Simulation summary

With r2SCAN+rVV10, we obtain for Ba6P3N (space group #148) an average volume per atom of 36 Å^3/atom.
Calculations on Bi2Y2Cs2S (space group #139) with r2SCAN+rVV10 yield an average volume per atom of 39 Å^3/atom.
With r2SCAN+rVV10, we obtain for C10H12Br4CuN2 (space group #15) an average volume per atom of 13 Å^3/atom.
With DFT (r2SCAN), we obtain for Ag3CaBa (space group #63) an average volume per atom of 29 Å^3/atom.
Calculations on CrNiTlS3 (space group #11) with DFT (r2SCAN) yield an average volume per atom of 21 Å^3/atom.
With DFT (r2SCAN), we obtain for ordered Sr2.5Ca0.5Mg2 (space group #123) an average volume per atom of 40 Å^3/atom.
With DFT (r2SCAN), we obtain for Hf2TiNi3PdAs4 (space group Pm) an average volume per atom of 16 Å^3/atom.
With DFT (r2SCAN), we obtain for Au4PdSr2Ge3 (space group #115) an average volume per atom of 21 Å^3/atom.
With DFT (r2SCAN), we obtain for TiNiRhCu (space group F-43m) an average volume per atom of 13 Å^3/atom.
Calculations on Au3Ge2 (space group P-1) with DFT (r2SCAN) yield an average volume per atom of 19 Å^3/atom.
With DFT (r2SCAN), we obtain for Al3CoLa (space group #62) an average volume per atom of 19 Å^3/atom.
With r2SCAN+U, we obtain for Pt2PdCoO6 (space group #65) an average volume per atom of 11 Å^3/atom.